Simulation summary

Calculations on HgZn3S2Se2 (No. 156) with GW (G₀W₀@PBE) yield a calculated smallest direct gap of 1.466 eV. With LDA, we obtain for PtNi6 (No. 12) (ISPIN = 1) an energy relative to the ferromagnetic start of 29.04 meV per Ni atom. With PBE, we obtain for Au2O3 (No. 43) a shear modulus (Hill average) of 40.15 GPa and a Young's modulus (Hill average) of 103.7 GPa. With PBE, we obtain for CdHgZn2S4 (P3m1) a hole mass (harmonic mean over directions) of 0.337 m_e. With MACE-MPA-0 (machine-learned potential), we obtain for Pb2ZrHfO6 (No. 160) (remark: without LO-TO splitting) a highest zone-center phonon of 755 cm-1. With PBE+D3(BJ), we obtain for Mo2S3Te (No. 44) (+1.6% strain along [100], no Poisson relaxation) an electron effective mass of 0.61 m_e. With r2SCAN, we obtain for Zn3PAs (No. 67) (at 16 gigapascals) a density of states within about 0.4 eV of the Fermi level of 0.119 states/eV per atom. With BKS (force field), we obtain for SiO2 (No. 141) (uniaxial strain ε = -2.4% along [100]) an energy relative to the unstrained cell of 8.167 meV/atom and a uniaxial stress, positive in tension of -13.46 GPa. With PBEsol, we obtain for AlIn2GaO6 (No. 146) (-3% biaxial strain parallel to (0001)) a volume of 10.7 Å³/atom. With PET-MAD-S 1.6 (machine-learned potential), we obtain for Ge7Si (No. 25) (-1.5% biaxial strain parallel to (100)) a lowest optical phonon at the zone centre (negative if imaginary) of 73.89 cm⁻¹. Calculations on GaNi2Al (No. 225) with LDA yield a volume of 11.4 Å³/atom. With GW (G₀W₀@LDA), we obtain for rock-salt KI a calculated smallest direct gap of 5.988 eV. Experimentally, it has a band gap of 6.3 eV (rocksalt, 80 K, direct, Γ15(3/2)-Γ1 interband threshold, optical absorption). With PBEsol, we obtain for Ti4V3MoN4 (No. 25) a density of states within about 0.4 eV of the Fermi level of 0.679 states/eV per atom. Calculations on Cd4SeTe3 (No. 25) (-4.5% equibiaxial strain in (100), other strain components zero) with WC yield a hole mass (harmonic mean over directions) of 0.155 m_e. With PBE, we obtain for YGaTe2H2 (No. 25) (remark: doubtful: it includes the strain energy of another functional's geometry) a formation energy of -0.36 eV/atom. Calculations on InGa3Se4 (No. 156) (uniaxial strain ε = -2.4% along [11-20]) with PBE+D3(BJ) yield an energy relative to the unstrained cell of 3.643 meV/atom and a uniaxial stress, positive in tension of -1.931 GPa.